{"compound": "zircon-type O₄SiZr", "system": "Ruᵢ defect, Δμi = 0 for all elements, relative to the elemental phases", "method": "HSE06", "remark": "a lower state may be missing; a hybrid suits this metal reservoir poorly; not checked against measurements", "defect formation energy at mid-gap [eV]": 4.23, "defect charge state q (EF at midgap) [e]": 2, "E_f(q = +4, EF = E_VBM) [eV]": -4.52, "E_f(q = +3, EF = E_VBM) [eV]": -4.04, "E_f(q = +2, EF = E_VBM) [eV]": -2.23, "E_f(q = +1, EF = E_VBM) [eV]": 1.80}
{"compound": "amorphous mixed oxide of indium, gallium and zinc in the atomic proportions 2:3:1", "system": "O atom (neighbours Ga at 2.04 Å (which has 5 O), In at 2.13 Å (5 O), Ga at 2.17 Å (5 O), In at 2.18 Å (5 O)), defect-free, quenched sample 6, rearranged to a lower-energy structure, broadened by 1 eV, energy axis aligned to the experimental ZnO peak", "method": "r2SCAN with half a core hole", "remark": "not checked against measurements; a learned potential made the glass", "cross section at the 1st of 2 maxima in the O K-edge NEXAFS spectrum [Mb]": 1.09, "absolute height of the 2nd of 2 peaks in the oxygen K-edge absorption spectrum [Mb]": 0.86}
{"compound": "first intermediate in the aqueous cleavage of the Si-Si bond of SiF3-SiF3 (a cluster model of silicon) by water", "system": "3 further explicit waters, in pure water, associative path; at this point: adduct", "method": "ωB97M-V/SMD//B3LYP-D4", "Si-Si Wiberg bond order (bond to the leaving group)": 0.77, "IAO partial charge of the central Si [e]": 1.61, "IAO charge q(Si) of the leaving atom [e]": 1.52}
{"compound": "hydroxylated monoclinic HfO2(-111), with 2.3 terminal OH and 2.3 bridging OH per nm², after 3.1 exchanges per nm² of OH for Cl", "system": "one impact of a neutral 50 eV Ar atom, incident along the normal, aimed at a point 0.1 Å from the highest Hf atom, on a line that passes 1.87 Å from O at the top and 0.10 Å from Hf 1.0 Å below the top, slab at 0 K, depths below the host's highest atom, negative above it", "method": "r2SCAN molecular dynamics", "remark": "the pseudopotentials make the closest collision's repulsion too high; the total energy wasn't well conserved; one trajectory, not a mean", "potential energy change ΔV at 24.6 fs along the trajectory [eV]": 40.55, "potential energy change ΔV at 33.2 fs along the trajectory [eV]": 3.99, "potential energy change ΔV at 39.6 fs along the trajectory [eV]": 5.07, "potential energy change ΔV at 45.9 fs along the trajectory [eV]": 6.38, "potential energy change ΔV at 52.3 fs along the trajectory [eV]": 7.84, "potential energy change ΔV at 92.9 fs along the trajectory [eV]": 18.21}